First-principles data

## aluminum nitride, B_Al–O_N complex, charge 0, spin 1/2, about Cs symmetry, nucleus: Al with 4 N at 1.88 to 1.94 Å, 3.25 Å from the atom with the most spin
r2SCAN on HSE06 geometries results
remark: the isotropic part lacks core polarization
isotropic ²⁷Al HFCC: 78.7 MHz
²⁷Al dipolar hyperfine coupling b (A∥ = a_iso + 2b): 3.31 MHz

## corundum (alumina), substitutional vanadium impurity at the aluminum site, charge -1, spin 3/2, about C3 symmetry, nucleus: Al with 6 O at 1.86 to 1.99 Å, 3.51 Å from the atom with the most spin, mean of 3 alike
DD-PBE0 on HSE06 geometries results
remark: the isotropic part lacks core polarization
isotropic ²⁷Al HFCC: 3.79 MHz
²⁷Al dipolar hyperfine coupling b (A∥ = a_iso + 2b): 0.60 MHz